Calculated properties

Task: estimate the Boltzmann equation in the hybrid HSE06 result for YSbO4 in P-1.
Answer: share of the lattice thermal conductivity that is tunnelling between modes at 300 K by the Boltzmann equation in HSE06 8.00 %, ratio of the best direction's lattice thermal conductivity to the worst's at 300 K by the Boltzmann equation in HSE06 1.45, lattice thermal conductivity in its worst direction at 300 K by the Boltzmann equation in HSE06 4.30 W/(m K), mean width of the phonons, as a share of their frequency, at 300 K by the Boltzmann equation in HSE06 1.50 % and mean lattice thermal conductivity in HSE06 at 300 K 5.48 W/(m K)

Q: What does Boltzmann equation in the hybrid HSE06 give for zinc-blende AlP?
A: The share of the lattice thermal conductivity that is tunnelling between modes at 300 K by the Boltzmann equation in HSE06 is 0.41 %, the ratio of the best direction's lattice thermal conductivity to the worst's at 300 K by the Boltzmann equation in HSE06 is 1.00, the lattice thermal conductivity in its worst direction at 300 K by the Boltzmann equation in HSE06 is 106.06 W/(m K), the mean width of the phonons, as a share of their frequency, at 300 K by the Boltzmann equation in HSE06 is 0.29 %, the mean lattice thermal conductivity at 300 K by the Boltzmann equation in HSE06 is 106.06 W/(m K) and the mean lattice thermal conductivity in HSE06 at 300 K in grains of 20 nm is 14.1 W/(m K).
Experimentally, AlP (F-43m) has a thermal conductivity of 0.9 W/(cm K) (300 K).

Q: What does Boltzmann equation in the hybrid HSE06 give for Ca2InSbN4 in Pmn21?
A: The share of the lattice thermal conductivity that is tunnelling between modes at 300 K by the Boltzmann equation in HSE06 is 1.03 %, the ratio of the best direction's lattice thermal conductivity to the worst's at 300 K by the Boltzmann equation in HSE06 is 1.85, the lattice thermal conductivity in its worst direction at 300 K by the Boltzmann equation in HSE06 is 12.64 W/(m K), the mean width of the phonons, as a share of their frequency, at 300 K by the Boltzmann equation in HSE06 is 0.91 %, the mean lattice thermal conductivity at 300 K by the Boltzmann equation in HSE06 is 18.54 W/(m K) and the mean lattice thermal conductivity in HSE06 at 300 K in grains of 20 nm is 5.07 W/(m K).

Task: estimate the Boltzmann equation in the hybrid HSE06 result for scheelite-type CaMoO₄ in I4₁/a, #88.
Answer: share of the lattice thermal conductivity that is tunnelling between modes at 300 K by the Boltzmann equation in HSE06 12.89 %, ratio of the best direction's lattice thermal conductivity to the worst's at 300 K by the Boltzmann equation in HSE06 1.12, lattice thermal conductivity in HSE06 at 300 K in the worst direction 2.68 W/(m K), mean width of the phonons, as a share of their frequency, at 300 K by the Boltzmann equation in HSE06 2.78 % and mean lattice thermal conductivity at 300 K by the Boltzmann equation in HSE06 2.90 W/(m K)
Measurements on it find a thermal conductivity of 0.04 W/(cm K) (scheelite, single crystal).

Task: estimate the Boltzmann equation in the hybrid HSE06 result for Ca2Al2O5 in Ima2.
Answer: share of the lattice thermal conductivity that is tunnelling between modes at 300 K by the Boltzmann equation in HSE06 17.22 %, ratio of the best direction's lattice thermal conductivity to the worst's at 300 K by the Boltzmann equation in HSE06 1.34, lattice thermal conductivity in HSE06 at 300 K in the worst direction 4.48 W/(m K), mean width of the phonons, as a share of their frequency, at 300 K by the Boltzmann equation in HSE06 3.72 % and mean lattice thermal conductivity at 300 K by the Boltzmann equation in HSE06 5.25 W/(m K)

Q: What does Boltzmann equation in the hybrid HSE06 give for Sr₃SbBO₃ in P6₃/mmc, #194?
A: The share of the lattice thermal conductivity that is tunnelling between modes at 300 K by the Boltzmann equation in HSE06 is 5.87 %, the ratio of the lattice thermal conductivity in HSE06 at 300 K in the best direction to that in the worst is 1.02, the lattice thermal conductivity in HSE06 at 300 K in the worst direction is 2.53 W/(m K), the mean width of the phonons, as a share of their frequency, in HSE06 at 300 K is 2.5 % and the mean lattice thermal conductivity at 300 K by the Boltzmann equation in HSE06 is 2.56 W/(m K).

Task: estimate the Boltzmann equation in the hybrid HSE06+D3 result for AlAsO3 in R-3 (remark: relaxed again to a c axis 7% shorter than its try's).
Answer: share of the lattice thermal conductivity that is tunnelling between modes at 300 K by the Boltzmann equation in HSE06 1.00 %, mean width of the phonons, as a share of their frequency, at 300 K by the Boltzmann equation in HSE06 0.80 % and mean lattice thermal conductivity in HSE06 at 300 K 37.23 W/(m K)

Task: estimate the Boltzmann equation in the hybrid HSE06 result for PbSb2O6-type MnSb₂O₆.
Answer: share of the lattice thermal conductivity that is tunnelling between modes at 300 K by the Boltzmann equation in HSE06 2.00 % and mean width of the phonons, as a share of their frequency, in HSE06 at 300 K 1.4 %